one-shot HSE06 on r²SCAN+rVV10 orbitals and geometries gives an unsupported (111) nanosheet comprising 6 cationic layers of orthorhombic Pca21-HfO2 (polar axis c, with 1 × (OH⁻ added on the positive face and H⁺ added on the negative face), doped with 1 Si for Hf per 45 Å² cell, dopants in the outermost cation layer at the polarization's negative face) (remark: not checked against measurements; includes a lasting rearrangement of the host) a solution energy (taking up α-cristobalite and giving off monoclinic HfO2) of 0.991 eV per Si.